DFT results

AgInTe2 (silver indium ditelluride) (space group #122) | AMSET without the carriers' screening of phonons (r2SCAN's bands fitted to HSE06's, with spin-orbit coupling) | fraction of hole scattering due to polar phonons in the pure crystal at room temperature 93 % | p-type power factor anisotropy at room temperature (AMSET, best-axis peak over worst-axis value at the same doping) 1.1 | maximum p-type power factor along the best axis at room temperature from AMSET 10.5 μW/(cm K²) | p-type conductivity at p = 10¹⁹ cm⁻³ and 300 K (AMSET) 110 S/cm | AMSET-calculated mobility at room temperature for a hole concentration of 10¹⁹ cm⁻³ 69 cm² V⁻¹ s⁻¹
KSrBiTeO6 (space group #4), temperature: 300, bands: hse06, carriers: holes, doping: 19 | AMSET (r2SCAN's bands fitted to HSE06's, with spin-orbit coupling) | fraction of hole scattering due to polar phonons in the pure crystal at room temperature 92 % | polar optical phonon scattering rate of holes in the pure crystal at room temperature 146.9 per ps | p-type conductivity at p = 10¹⁹ cm⁻³ and 300 K (AMSET) 18 S/cm | AMSET thermopower at room temperature for 10¹⁹ cm⁻³ hole doping 377 μV/K
Te5S (space group #5), temperature: 300, bands: hse06, carriers: holes, doping: 19 | AMSET without the carriers' screening of phonons (r2SCAN's bands fitted to HSE06's, with spin-orbit coupling) | fraction of hole scattering due to polar phonons in the pure crystal at room temperature 71 % | polar optical phonon scattering rate of holes in the pure crystal at room temperature 16.7 per ps | AMSET thermopower at room temperature for 10¹⁹ cm⁻³ hole doping 232 μV/K